crystal & symmetry & method & volume [Å³/atom] \\
\hline
Mn2 V1 & Fd-3m, cubic & DFT-r2SCAN & 12 \\